Calculated properties

We ran r²SCAN on HSE06 geometries on a defect pair of an Y-for-Hf substitution and the O vacancy in ferroelectric orthorhombic hafnium oxide (charge 0, spin 1/2, on the O site with 3 Hf at a mean 2.10 Å, about C1 symmetry, nucleus: Y with 7 O at 2.21 to 3.01 Å, part of the defect, 3.79 Å from the atom with the most spin) (remark: hardly checked against measurements for such a metal; the electron may be partly the host's own; the isotropic part lacks core polarization) and found that its A_iso(⁸⁹Y) is -78.6 MHz and its ⁸⁹Y uniaxial hyperfine constant (A∥ − a_iso)/2 is -7.08 MHz. When the gas-phase ligand-exchange reaction Ga(C2H5)3 + Ga(CH3)3 → Ga(C2H5)2(CH3) + Ga(C2H5)(CH3)2 is calculated with PW6B95-D3(BJ) on a saddle from the learned potential OrbMol-v2 (remark: not checked against measurements; DFT didn't confirm this saddle), the relative electronic energy ΔE of the singlet TS (separated reactants as zero) is -48.1 kJ mol⁻¹. We ran HSE06 on r²SCAN geometries on an In atom (bonded to 6 O; 3.00 Å from the defect) at an O vacancy holding one H (charge -1; as H on metal; the missing O was bonded to 1 In and 2 Ga; nearest metals Ga at 1.6 Å, Ga at 1.6 Å, In at 2.3 Å, In at 3.4 Å and Ga at 3.6 Å) in amorphous In-Ga oxide (In:Ga = 1:1) (remark: such values missed their lab check, which had only other elements; a learned potential made the glass; metals trap two of the electrons, and in HSE06 such forms are almost never as stable as charge +1) and found that its indium-115 quadrupolar coupling C_Q is -248 MHz. We ran DFT (r2SCAN) on InAlP2 (P-4m2) with C on 6.25% of the Al sites (6.8×10²⁰ cm⁻³) (ordered alloy, periodic array of neutral dopants, at the undoped r2SCAN lattice, site symmetry m, no spin-orbit coupling) (remark: not checked against measurements; another form is close in energy, and other methods may prefer it) and found that its theoretical mean position of the second-lowest majority-spin-channel impurity band within the gap with respect to the valence-band top is 1.74 eV, its theoretical E − EV at the bottom of the second-lowest majority-spin in-gap impurity band is 1.56 eV, its theoretical E_max of the second-lowest majority-spin gap-state band above the VB edge is 1.88 eV, its filling fraction of the second-lowest in-gap impurity band in the majority-spin channel is 0.0 %, its percentage of the second-lowest majority-spin gap impurity band residing on the C atom is 13 % and its contribution of the neighbors of C to the second-lowest majority-spin impurity band in the gap is 28 %. We ran LAK on r²SCAN geometries on an O atom (bonded to 2 Ga and 2 Zn; 2.84 Å from the defect) at interstitial H (charge -1; as a hydroxyl; nearest metals Zn at 2.3 Å, Ga at 2.4 Å, Ga at 2.5 Å, Ga at 2.7 Å and Ga at 2.8 Å) in amorphous ternary oxide containing gallium and zinc in a mole ratio of 2 to 1 (remark: such values missed their lab check; a learned potential made the glass; metals trap two of the electrons; includes a lasting rearrangement of the glass) and found that its ¹⁷O C_Q is 2.32 MHz. When a Ti-for-Mo substitution in cubic Mo3Al in Pm-3n, no. 223 (rich limits from the elemental reference phases or the onset of spontaneous vacancy formation, neglecting secondary compound phases) is calculated with PBEsol on r²SCAN geometries (remark: not checked against measurements), the Ti impurity formation energy in the Mo-rich limit, referenced to bulk Ti is -0.40 eV and the Ti impurity formation energy in the Al-rich limit, referenced to bulk Ti is -0.72 eV. We ran DFT (r2SCAN) on an O atom (bonded to 2 In and 1 Ga; 3.65 Å from the defect) at an O vacancy (charge 0; the missing O was bonded to 2 In and 1 Ga; nearest metals In at 1.9 Å, In at 2.1 Å, Ga at 2.2 Å, In at 3.6 Å and In at 3.6 Å) in amorphous ternary oxide containing indium and gallium in a mole ratio of 2 to 1 (remark: not checked against measurements; a learned potential made the glass; it may ionize in a larger cell; with the core hole its sign may differ) and found that its initial-state O 1s core-level binding energy shift relative to the O average in the defect-free film is -0.18 eV and its initial-state contribution to the O 1s binding energy shift, referenced to the same atom with no defect present is -0.08 eV. When the etch step (*Ge)2(*GeH)Ge(OH) + HF(g) + H2O(g) → (*Ge)2GeF(OH) + *GeH2 + H2O(g) (HF breaking the Ge-Ge dimer bond, with H2O as the proton's relay) on Ge(100)-(2×1) fully covered by OH–Ge–Ge–H dimers, all oriented the same way within the row (at the Ge whose 2.51 Å bond ruptures, initially bound to O at 1.80 Å and to Ge at 2.44, 2.45 and 2.51 Å, lateral cell area 1.28 nm²) is calculated with RPBE//r²SCAN+rVV10 (remark: r2SCAN+rVV10 missed its lab check on barriers; a higher saddle may lie on the way), the activation energy from the adsorbed state is 1.97 eV, the transition-state energy relative to the separated reactants is 1.20 eV and the Ea,rev (from adsorbed products) is 1.50 eV. When a shorted FeCAP made of (001)-oriented Pca21 Hf0.5Zr0.5O2 and Mo(110) electrodes (film 8 cation planes thick, ordered alloying, bcc Mo at the film's in-plane lattice constant, sharp monodomain, cubic fluorite reference for P, P oriented bottom to top, one O interstitial between cation planes 6 and 7 (bottom-up count), one per 79 Å², neutral supercell, planes counted from the interface at the tail of the polarization) is calculated with r²SCAN+rVV10 (remark: not checked against measurements), the average cation charge from Bader analysis in cation layer 7 is 2.65 e and the average cation charge from Bader analysis in cation layer 8 is 2.35 e. When a wurtzite-phase Al0.67Sc0.33N (0001) layer between two grounded Ru (0001) contacts (8 cation planes thick, ordered alloy with zigzag chains of the rarer cation, hcp Ru strained to fit the film, abrupt single-domain model, with 1 N added for each outermost cation at its top interface, polarized toward the top interface) is calculated with TASK on r²SCAN+rVV10 geometries (remark: not checked against measurements), the Ez in the film (+z along the out-of-plane polarization) is 2.8 MV/cm. We ran transition-state theory on r²SCAN+rVV10 on an Al self-adatom on Al(111) with 25 at.% Ga in the outermost layer (remark: not checked against measurements; the added element's arrangement is assumed; the prefactor is assumed, and may be tenfold off) and found that its per-path rate constant for adatom exchange with a surface atom at 25 °C is 43000 s⁻¹, its per-path rate constant for adatom exchange with a surface atom at 100 °C is 1.6e+06 s⁻¹, its per-path rate constant for adatom exchange with a surface atom at 250 °C is 1e+08 s⁻¹ and its per-path rate constant for adatom exchange with a surface atom at 400 °C is 1e+09 s⁻¹. When a gain peak (mostly the umbrella of CH3 bonded to N) in the infrared difference spectrum (after less before, reacting groups only, field normal to the surface, 20 cm-1 line width) of the step O-H* + Mo(NMe2)4 → O-Mo(NMe2)3* + HNMe2 on hydroxylated α-cristobalite SiO2(101) (single silanols, 4.9 OH/nm²) (cell area 1.6 nm²) is calculated with r²SCAN+rVV10 (remark: such values missed their lab check in r2SCAN+rVV10; the product may have lower forms), the ν̃_harm is 1439 cm-1.